Computed values

[PBEsol] intermetallic MnFe2 (space group No. 69): maximum distance from Mn to its first-shell neighbors = 2.411 angstrom
[PBE] Mn2FeO3 (manganese iron oxide) (space group No. 10), (001) in-plane biaxial strain of -0.75%: maximum distance from Mn to its first-shell neighbors = 2.217 angstrom, strain component in the direction normal to (001) = 0.688 %